Calculated properties

Cs2PbBe2Se4 in C2/m, #12 by r²SCAN+rVV10 → b-axis hole mass m_h,b 0.65 m_e, hole effective mass m_h* at 13° from [100] 0.96 m_e, effective hole mass along a direction tilted 13° from the normal to the a–b plane 4.5 m_e
K3Sr2OsO6 in C2/m, #12 by r²SCAN → hole effective mass along a 3.0 m_e
K2NaRuF6 in P21/c, #14 by r²SCAN → effective hole mass along a direction tilted 3° from the normal to the a–b plane 13 m_e, hole mass transverse to that direction 28 m_e
In3GaSb4 in I-42m, #121 by r²SCAN+rVV10 → m* of holes parallel to the (001) plane 0.32 m_e, m_h* along c 0.32 m_e
Y2MnO2Se2 in Cmc21, #36 by r²SCAN → hole effective mass along a 2.6 m_e, b-axis hole mass m_h,b 2.6 m_e
Ba2Re6S11 in R-3c, #167 by r²SCAN → m* of holes parallel to the (001) plane 1.6 m_e, m_h* along c 1.3 m_e
Rb2SnBrCl5 in I4mm, #107 by r²SCAN+rVV10 → m* of holes parallel to the (001) plane 2.6 m_e, m_h* along c 1.0 m_e
PrMnGeO5 in P-1 by r²SCAN+U → hole effective mass at 5° from the b axis 1.5 m_e, effective hole mass along a direction tilted 15° from the normal to the a–b plane 11 m_e